Calculated properties

Compound  Space group  Theory  Mean distance between the zirconium site and the 6 closest atoms [angstrom]
ZrGeO4  P21/c  DFT-r2SCAN  2.095
TiZr2S5Se  Cm  HSE06+D3  2.556